[LDA] Cs2RbScF6, film, in (110) orientation,, thickness ≈ 13 Å, indices referred to the ordered cell: electron affinity = 1.75 eV
[HISS] MgO(11-20) surface [P63mc, hexagonal], 6.5-Å-thick slab: electron affinity = 1.89 eV; vs lab value: MgO (Fm-3m): electron affinity 1 eV
[HSE06] BSe, carbon-on-boron substitution in a sheet, 1-in-32 replacement (remark: doubtful): electron affinity = 2.98 eV
[r²SCAN] NiWO4(001) surface [P21/c, monoclinic], 5.0-Å-thick slab: electron affinity = 4.96 eV
[PBEsol] AcHO2(100) surface [P21/m, monoclinic], 17.3-Å-thick slab: electron affinity = 1.51 eV
[HSE12] SrBiBS4(001) surface [C2/m, monoclinic], 14.6-Å-thick slab: electron affinity = 3.62 eV
[HSE06] K2TlPO4(100) surface [Imm2, orthorhombic], 8.5-Å-thick slab: electron affinity = 2.61 eV
[HSE06] SrMn2F6(10-11) surface [P-31m, trigonal], 14.0-Å-thick slab: electron affinity = 2.00 eV
[r²SCAN] MgZn2F6(10-10) surface [P-31m, trigonal], 17.7-Å-thick slab: electron affinity = 2.88 eV
[HSE06] CsBr3(001) surface [Pnma, orthorhombic], 14.3-Å-thick slab: electron affinity = 3.64 eV
[GAM] CdZn3S4 [Cm], (010) surface, 7.7 Å film: electron affinity = 3.56 eV
[HSE06] AlB2PAs2(100) surface [Imm2, orthorhombic], 7.0-Å-thick slab: electron affinity = 4.62 eV
[r²SCAN] SnGeO3 [R-3, rhombohedral], nanosheet, thickness of 2 layers: electron affinity = 2.55 eV
[r2SCAN+SOC] TiSe(110) surface [Pnma, orthorhombic], 7.5-Å-thick slab: electron affinity = 3.82 eV
[optB86b-vdW] InSbS [C2/m, monoclinic], nanosheet, 1-layer slab: electron affinity = 3.71 eV
[PBEsol+D3(BJ)] InAsS3, nanosheet: electron affinity = 4.84 eV
[r²SCAN] ordered Ge0.5Si0.5O2(010) surface [Cmmm, orthorhombic], 15.3-Å-thick slab: electron affinity = 4.92 eV
[HSE06] RbNbCl6(11-20) surface [R-3m, rhombohedral], 19.2-Å-thick slab: electron affinity = 4.97 eV
[LDA] Ba2SbSnP(100) surface [P21/m, monoclinic], 14.7-Å-thick slab: electron affinity = 2.61 eV
[HSE06] Sr2MgSb2(010) surface [Cmc21, orthorhombic], 8.8-Å-thick slab: electron affinity = 2.05 eV
[HISS] PbTe, film, in (11-20) orientation,, thickness ≈ 11 Å, Hg substituted for the outermost Pb: electron affinity = 4.52 eV
[rVV10] RhSbSe4 [C2/m, monoclinic], nanosheet, thickness of 2 layers: electron affinity = 5.14 eV
[LDA] Cd2HgSeTe2 [Cm], (010) surface, 6.8 Å film: electron affinity = 4.19 eV
[HSE12s] ScAg2InO4(10-10) surface [P-3m1, trigonal], 11.2-Å-thick slab: electron affinity = 4.03 eV